At the B3LYP-D4/C-PCM level, the third intermediate in the aqueous cleavage of the Zr-O bond of ZrF3-OZr(OH)3 (a cluster model of ZrO2) by HF2⁻ (3 further explicit waters, etchant at 1 mol/L, a path on which the metal first binds the new group; at this point: with the bond whole and a new group other than water on the metal) shows a Zr-O distance (bond to the leaving group) of 2.168 Å.
According to ωB97X-D3(BJ), gaseous ZrOBr (name: bromooxozirconium) has a Zr-O distance of 1.719 Å, a Zr-Br distance of 2.505 Å and a Br-Zr-O angle of 112 degrees.
According to B3LYP-D4/C-PCM, the second activated complex formed as HF acts with H3O⁺ to break the Zr–O bond of Zr(OH)3-OZr(OH)3 (a cluster mimicking ZrO2) in aqueous solution (3 further explicit waters, etchant at 1 mol/L, its parts already together, a path on which the metal first binds the new group; at this point: Zr-O breaks) has a Zr-O distance (bond to the leaving group) of 3.185 Å and a magnitude of the imaginary frequency of 117 cm-1.
At the B3LYP-D4/C-PCM level, the Zr-O scission intermediate (ZrO2 model cluster: Zr(OH)3-OZr(OH)3, etchant: NH3, solvent: water) (3 further explicit waters, etchant at 1 mol/L, a path on which the metal first binds the new group; at this point: with the bond whole and a new group other than water on the metal) shows a Zr-O distance (bond to the leaving group) of 2.222 Å, a Zr-N distance (new bond) of 2.417 Å and an angle between the new bond and the bond to the leaving group of 83 degrees.
According to B3LYP-D4/C-PCM, the first intermediate in the aqueous cleavage of the Zr-O bond of ZrF3-OZr(OH)3 (a cluster model of ZrO2) by H3PO4 (3 further explicit waters, etchant at 1 mol/L, a path on which the metal first binds the new group; at this point: with the bond whole and a new group other than water on the metal) has a Zr-O distance (bond to the leaving group) of 1.974 Å.
At the B3LYP-D4/C-PCM level, the Zr-O scission intermediate (ZrO2 model cluster: Zr(OH)3-OZr(OH)3, etchant: HF, solvent: water) (3 further explicit waters, etchant at 1 mol/L, a path on which the metal first binds the new group; at this point: with the bond whole and a new group other than water on the metal) shows a Zr-O distance (bond to the leaving group) of 2.159 Å, a Zr-F distance (new bond) of 2.009 Å and an angle between the new bond and the bond to the leaving group of 159 degrees.
According to PBE0-D3(BJ), gaseous Zr(OMe)3(OiPr) has a Zr-O distance (centre to ligand) of 1.925 Å, an intrinsic atomic orbital charge on the central Zr of 1.60 e and a Bader charge on the central Zr of 2.65 e.
According to ωB97X-D3(BJ), gaseous Zr(OH)2 (name: dihydroxozirconium) (remark: a ground state's spin is unsure) has a Zr-O distance (center to ligand) of 1.945 Å and a O-Zr-O angle of 146 degrees.
According to ωB97X-D3(BJ), gaseous Zr(O)H2 (name: dihydridooxozirconium) has a Zr-O distance of 1.720 Å, a Zr-H distance (center to ligand) of 1.882 Å, a H-Zr-H angle of 115 degrees and a H-Zr-O angle of 108 degrees.
According to PBE0-D3(BJ), gaseous Zr(OH)4 has a Zr-O distance (centre to ligand) of 1.932 Å, an intrinsic atomic orbital charge on the central Zr of 1.70 e and a Bader charge on the central Zr of 2.70 e.